Simulation summary

According to r2SCAN, GdZrB$_{4}$ [P6/mmm, no. 191] has a modulus of elasticity in shear of 193 GPa and a Young's modulus E of 437 GPa.